formula & case & method & remark & shortest distance from the molecule's Ta to an inhibitor's H [Å] & height of the precursor's Ta above the undisturbed layer's top heavy atom [Å] & net Bader charge of the adsorbed molecule [e] \\
\hline
distorted bare cubic TaN(100) surface & pentakis(dimethylamido)tantalum adsorbed on a full inhibitor layer of aniline (bound by aniline → C6H6N* + ½ H2; 3.9 per nm²), cell footprint 1.54 nm² & r2SCAN+rVV10 & its electronic state is in doubt; the ideal slab's distortion is peculiar to this cell & 3.11 & 3.8 & 0.01 \\
clean Ru(0001) surface & TaCl5 adsorbed on a full inhibitor layer of butanethiol (bound by BuSH → C4H9S* + ½ H2; 5.7 per nm²), cell footprint 1.57 nm² & r2SCAN+rVV10 & - & 2.59 & 2.7 & -0.33 \\